Simulation summary

Q: What does DFT (PBEsol) give for Ag2 Se3 Si1 [No. 36]?
A: The volume is 24 Å³ per atom.

Task: estimate the r2SCAN meta-GGA result for Mg1 Rh3 Ti2 [No. 123].
Answer: lattice constant a 3.110 Å and lattice constant c 9.199 Å

Task: estimate the SG4 result for Ga1 Ru1 V1(110) [No. 107] (10.6 Å film).
Answer: density of states within about 0.2 eV of the Fermi level 0.767 states/eV per atom

Task: estimate the r2SCAN meta-GGA result for Rb2Tl4TaNbSe8 [P-42m] (remark: doubtful: the cell and its end members may not have kept one structure).
Answer: energy of mixing from RbTl2NbSe4 and RbTl2TaSe4 in the I-42m structure 0.034 meV/atom

Q: What does PBEsol+DMFT give for a neutral Ga vacancy (VGa) (5-fold site) in Ca1 Ga2 Pd1 Pt1 [No. 129] (30-atom cell)?
A: The largest lasting moment of a d shell in the paramagnet is 0.022 μB and the largest instantaneous moment of a d shell is 0.687 μB.

Q: What does HSE06 hybrid DFT give for Ti4InGa [C2/m] (remark: doubtful: it includes the strain energy of another functional's geometry)?
A: The formation energy is -0.3 eV per atom.

Task: estimate the DFT (PBEsol) result for a (100) slab of H2 I1 Na3 (about 9 Å thick (on the ordered crystal's own axes), with Rb for the outermost Na).
Answer: ionization potential 3.6 eV

Task: estimate the MS-PBEl result for a neutral Pd-on-In antisite (PdIn) in In1 Pd2 Zr3 [No. 123] (24-atom cell).
Answer: density of states within about 0.4 eV of the Fermi level 0.993 states/eV per atom

Q: What does DFT-LDA give for a (001) slab of Ge3 Zr1 (about 10 Å thick)?
A: The computed band gap is 0.0 eV.

Q: What does DFT (PBEsol) give for an Y atom occupying a Sr lattice site (YSr) (site 3 of 3) in O3 Si1 Sr1 [No. 2] (1 in 6) (remark: doubtful: the moment doesn't fit the electron count, so bands are partly filled on this k-mesh)?
A: The net spin moment of the cell is 0.889 μB and the largest spin moment on one atom is 0.116 μB.

Q: What does MS2 give for rock-salt SrS(110) [No. 225] (10.6 Å film)?
A: The ionization potential is 4.1 eV.

Task: estimate the r²SCAN+D3(BJ) result for a Hf atom occupying a Ti lattice site (HfTi) in 1T-TiSe2 (11.1% Hf).
Answer: lattice constant a 3.561 Å, lattice constant c 6.067 Å, mean distance from the doped site to its 6 nearest neighbours 2.632 Å and change in volume per atom 1.928 %

Task: estimate the HSE06+D3 result for a 2D sheet of S1 Se3 Sn1 Zr1 [No. 6] (1 layer) (remark: doubtful).
Answer: ionization potential 6.5 eV

Task: estimate the SevenNet-0 (machine-learned potential) result for Nb9Bi2S16 [Cm] (close pair) (remark: doubtful: it includes the strain energy of another functional's geometry).
Answer: interaction energy of the pair (negative for attraction) 0.002 eV

Task: estimate the HSE12 result for Co2 Ni4 Pt3 [No. 12].
Answer: density of states within about 0.4 eV of the Fermi level 0.280 states/eV per atom, spin polarisation near the Fermi level -28.16 % and largest spin moment on one atom 2.564 μB

Task: estimate the MACE-MPA-0 (machine-learned potential) result for a neutral Te vacancy (VTe) (site 1 of 4) in Pt3 Te8 Ti1 [No. 164] (36-atom cell, from the pure elements) (remark: doubtful: it includes the strain energy of another functional's geometry).
Answer: formation energy 1.4 eV

Task: estimate the PET-OMat-S (machine-learned potential) result for Al1 Co4 Ti5(101) [No. 123] (11.3 Å film).
Answer: surface energy 2.1 J/m²

Q: What does MACE-MPA-0 (machine-learned potential) give for a neutral O vacancy in anatase TiO2 [I41/amd] (30-atom cell, O-rich)?
A: The formation energy is 4.7 eV.

Q: What does DFT (PBEsol) give for Zr substituting for Ti in Ti2MnF9 [P-3m1] (16.7% Zr)?
A: The density of states within about 0.4 eV of the Fermi level is 0.398 states/eV per atom, the spin polarisation near the Fermi level is 79.16 %, the net spin moment of the cell is 18 μB and the largest spin moment on one atom is 4.272 μB.

Task: estimate the MACE-MPA-0 (machine-learned potential) result for Zn substituting for Ag (next to 6 Ag and 6 Pt) in Pt2Ag3 [R-3m] (1 in 21).
Answer: substitution energy -0.7 eV

Q: What does r²SCAN+SOC give for Ag1 Sn1 [No. 194]?
A: The density of states within about 0.4 eV of the Fermi level is 0.373 states/eV per atom.

Task: estimate the r2SCAN meta-GGA result for a P atom occupying an O lattice site (PO) (site 3 of 4) in Mg1 O4 Zn3 [No. 26] (1 in 16).
Answer: largest spin moment on one atom 0.327 μB

Q: What does PET-OMat-S (machine-learned potential) give for Co1 Ta1 [No. 194]?
A: The volume is 14 Å³ per atom.

Task: estimate the optB86b-vdW result for Al3 Pd1 Sr1(100) [No. 107] (13.0 Å film) (remark: doubtful: it includes the strain energy of another functional's geometry).
Answer: surface energy 1.2 J/m²